With derived from a search for surface states (r²SCAN), we obtain for rock-salt RaO a semi-local surface gap normalised to the bulk value, Eg,surf/Eg,bulk of 92 %.
Calculations on SnS₂ in P-3, #147 with r²SCAN+rVV10 yield a ρ of 4.23 g cm⁻³, a ΔE vs. competing phases of 9 meV/atom and an atomization energy per atom of 3.72 eV per atom. In the lab, SnS2 (P-3m1) shows a cohesive energy of 3.49 eV per atom (heats of formation). In the lab, SnS2 (berndtite, P-3m1) shows a density of 4.5 g/cm³ (synthetic).